Simulation summary

La3ScSi2 (Immm) by r²SCAN -> bare plasma frequency ω_pl 2.22 eV, root-mean-square Fermi velocity 2.68 ×10⁵ m/s, product of electrical resistivity ρ and carrier mean free path λ 29.1 ×10⁻¹⁶ Ω m², minimum plasma frequency 1.76 eV, largest principal value of ω_p 2.68 eV, best-axis ρλ 21.8 ×10⁻¹⁶ Ω m²
EuAu2Si2 (I4/mmm, no. 139) by r²SCAN -> imaginary part of the dielectric constant due to interband transitions at 0.5 eV 82, imaginary part of the dielectric constant due to interband transitions at 0.75 eV 42, imaginary part of the dielectric constant due to interband transitions at 1 eV 24, imaginary part of the dielectric constant due to interband transitions at 1.25 eV 16, imaginary part of the dielectric constant due to interband transitions at 1.5 eV 13, imaginary part of the dielectric constant due to interband transitions at 2 eV 13